Calculated properties

Crystal; Space group; Case; Functional; Remark; Result
rhenium (Re); P6_3/mmc; Mn diffusing by the vacancy mechanism, Re-site substitutional–vacancy pair, vacancy also on the Re site; optB86b-vdW on r²SCAN geometries; -; magnetic moment of Mn (in the lowest state) 1.76 μB
molybdenum phosphide (MoP); P-6m2; Mn_Mo center; PBEsol on r²SCAN geometries; -; magnetic moment of Mn 1.59 μB
Mo; Im-3m; Mn-N pair (Mn on Mo's site and interstitial N), 108-site supercell, 3.52 Å apart, sharing 2 host neighbours, N beside 6 Mo; r²SCAN; "the functionals find different magnetic states; this functional magnetizes the host in some of these cells, perhaps spuriously"; "magnetic moment of Mn 3.52 μB; magnetic moment of N 0.01 μB"
Ta5N6; P63/mcm; Mn on Ta's site, the lowest of the inequivalent sites; RPBE on r²SCAN geometries; a structure wasn't relaxed in its final electronic state; magnetic moment of Mn 3.88 μB